Calculated properties

- electron-induced heterolysis CoCl2(OH) → CoCl2⁺ + OH⁻ in the gas phase: PBE0-D3(BJ)//ωB97X-D3(BJ) (remark: not checked against measurements) reaction threshold energy from thermochemistry at 0 K 10.76 eV
- gas-phase reaction ZrEt4 → ZrEt3 + Et: a collision-limit estimate on r2SCAN-D4//PBE0-D3(BJ) (remark: not checked against measurements) log10 k_∞ (s⁻¹), upper bound, 200 °C -9.4, log10 k_∞ (s⁻¹), upper bound, 300 °C -4.4, log10 k_∞ (s⁻¹), upper bound, 400 °C -0.8
- La–Al co-doped polar o-phase HfO2 (Pca2_1) with La on 3.12% and Al on 3.12% of cation sites, compensated by vacancies on 1.56% of O sites, stress-free, one quasi-random Hf30LaAlO63 cell, uniform polarization reversal through the tetragonal structure: DFT-PBEsol (remark: not checked against measurements; the tetragonal structure is distorted) ferroelectric switching barrier 49.7 meV per formula unit, ΔE(reversed − initial), same dopant site occupancy 20.9 meV per formula unit, ½ΔP on switching, c-axis component 48.5 μC/cm2
- gas-phase ion-pair formation e⁻ + MeNHNH2 → CH3NHNH⁺ + H⁻ + e⁻, parent molecule: methylhydrazine: ωB97M-V//ωB97X-D3(BJ) (remark: not checked against measurements) reaction threshold energy from thermochemistry at 0 K 9.62 eV
- adsorbed Al(C2H5)(acac) on the mixed Al/Co-terminated CoAl(110) surface, acac: acetylacetonate: rev-vdW-DF2 (remark: the program warned about an electronic state) minimum adsorbate–surface Al–Co distance 2.43 angstrom, shortest aluminum-aluminum bond from adsorbate to surface 2.71 angstrom, minimum adsorbate–surface C–Co distance 2.05 angstrom, minimum adsorbate–surface C–Al distance 2.49 angstrom, minimum adsorbate–surface O–Al distance 1.89 angstrom, r(Al–C) within the adsorbate 1.97 angstrom
- wz-GaN with a cation-site Lu concentration of 8.33%, (0001) film at -1% biaxial strain, one quasi-random Ga44Lu4N48 cell, uniform polarization reversal through the layered hexagonal structure: HSE06 on r2SCAN+rVV10 geometries calculated VBM–CBM gap (at the transition state) 3.28 eV
- silylation channel of the gas-phase ScCl3 + Si2H6 reaction leading to Sc(SiH3)Cl2 + SiH3Cl: CCSD(T)//ωB97X-D3(BJ) (remark: not checked against measurements) Δ_rH(298 K) 134.8 kJ mol⁻¹
- (Mn_Ti–V_O) defect associate at the 180° domain wall lying in the (100) plane of tetragonal PbTiO3, with a and b clamped to SrTiO3, charge 0, defect at (0.5, 0.5, 0.5) and (0.5, 0, 0.5) of the non-polar parent's cell, one defect per 65 Å² of wall: HSE06 on r2SCAN+rVV10 geometries (remark: not checked against measurements) energy of attraction between the defect and the domain wall (negative if they repel) 0.529 eV, abs(ΔE) between the two domains 0.001 eV